Simulation summary

Within DFT-r2SCAN, substitutional Ti on the Cu site (Ti_Cu) in copper(II) oxide (P4_2/mmc) (substitution level 1/16) is found to have a unit cell dimension a of 2.892 angstrom, a c-axis length of 5.201 angstrom, a mean dopant–neighbour distance over the 4 closest atoms of 1.930 angstrom and a lattice volume change on a per-atom basis of 1.354 %.
A neutral missing Hf atom (v_Hf) in YHfGe (P4/nmm) (supercell size: 24 atoms) was studied in DFT-PBEsol, where its density of states within about 0.4 eV of the Fermi energy equals 0.933 states/eV per atom.